{"compound": "BiSb3Se2Te4", "space_group": "Pm", "method": "TM", "remark": "doubtful: it includes the strain energy of another functional's geometry", "formation energy referenced to the R-3m phases of Sb2SeTe2 and Bi2SeTe2 [meV per atom]": 2.402}